Calculated properties

r²SCAN+U, harmonic predicts that VBO$_4$ in P2/c, #13 has an average vibrational frequency of V atoms (r2SCAN+U) of 430 1/cm.